Computed values

When Al1 C2 Nb2 W1 in P3m1 is calculated with HSE12s, the density of electronic states g(E) within roughly 0.4 eV on either side of the Fermi level is 0.357 states/eV per atom. When the (001) surface plane of Cu4 S4 Zr1 in I-42m (16.0 Å slab) is calculated with LDA, the ionization energy is 5.9 eV. We ran PBEsol on As2 Cd1 Sr2 in Cmc21 and found that its calculated maximum gap around the Fermi energy is 0.555 eV and its calculated E_LUMO − E_HOMO is 0.555 eV. We ran PBEsol on the (100) surface of Cs3Ag2Cl3Br2 in I4/mmm (5.1 Å film) and found that its ionization energy is 5.3 eV. When the (110) surface plane of Au1 Mo1 Ti2 in Fm-3m (8.9 Å slab) is calculated with HISS, the calculated E_g is 0.0 eV. When the neutral point defect S_Te (site 1 of 3) in ordered W0.25Mo0.75S0.5Te1.5 in Pmm2 (cell size N_atoms = 24) is calculated with PBE0, the calculated maximum gap around the Fermi energy is 1.643 eV and the calculated E_LUMO − E_HOMO is 1.643 eV. We ran HSE06 on a (110) film of Cu1 Ga1 Y2 (thickness ≈ 7 Å, Au substituted for the outermost Ga) and found that its density of electronic states g(E) within roughly 0.2 eV on either side of the Fermi level is 0.598 states/eV per atom. When the (010) surface of Sr2FeO3 in Immm (7.6 Å film) is calculated with PET-OMat-S (machine-learned potential), the surface formation energy is 0.9 J/m^2.